First-principles data

| Formula | System | Functional | Remark | E_reversed − E_initial (dopants fixed in place) [meV per formula unit] | Spontaneous polarization Ps (half the switched charge along c) [μC cm⁻²] |
|---|---|---|---|---|---|
| HfO2:Ti (Pca2₁, Ti on 6.25% of cation sites) | (001) film at +2% biaxial strain, one quasi-random Hf30Ti2O64 cell, uniform polarization reversal with the polar and spacer layers swapping roles | PBEsol | not checked against measurements | 0.0 | 44.3 |
| ferroelectric orthorhombic HfO2 (space group Pca21) with 1.56% of the anion sites occupied by N and 1.56% by F | stress-free, Hf32O62NF cell, uniform polarization reversal with the polar and spacer layers swapping roles | LDA | not checked against measurements | 27.5 | 55.9 |
| Sr,W-codoped polar orthorhombic HfO2 (Pca2₁) with 3.12% Sr and 3.12% W on the cation sites | stress-free, one quasi-random Hf30SrWO64 cell, uniform polarization reversal through the tetragonal structure | PBEsol | not checked against measurements; the tetragonal structure is distorted | -5.8 | 53.2 |